{"compound": "Cu", "space_group": "Fm-3m", "system": "Ru-O pair (Ru on Cu's site and interstitial O), 108-site supercell, 3.09 Å apart, sharing 3 host neighbours, O beside 6 Cu", "method": "r2SCAN", "change in the relaxation volume on pairing [Å³]": -0.4, "largest displacement of a host atom [Å]": 0.21, "Bader charge of Ru [e]": -0.24, "shortest Ru-Cu distance [Å]": 2.53, "displacement of Ru off the lattice site [Å]": 0.04, "Bader charge of O [e]": -1.13}
{"compound": "Al", "space_group": "#225", "system": "interstitial-substitutional O-P pair (P on the Al site), supercell: 108 sites, separation: 2.70 Å, shared host neighbors: none, Al neighbors of O: 3", "method": "r2SCAN", "change in the relaxation volume on pairing [Å³]": 5.9, "largest displacement of a host atom [Å]": 0.15, "Bader charge of O [e]": -1.75, "shortest O-Al distance [Å]": 1.79, "Bader charge of P [e]": -2.03, "shortest P-Al distance [Å]": 2.44}